Calculated properties

| formula | symmetry | method | remark | ΔH_mix relative to Y₃AlO (Pm3̄m) and Y₃AlS (Pm3̄m) [meV per atom] |
|---|---|---|---|---|
| trigonal Y₉Al₃S₂O | P3̄m1, no. 164 | AM05 | doubtful: it includes the strain energy of another functional's geometry | 7.236 |